Computed values

Q: What does GGA-PBEsol give for orthorhombic LaNiRu in Imma?
A: The calculated band-gap energy is 0.00 eV.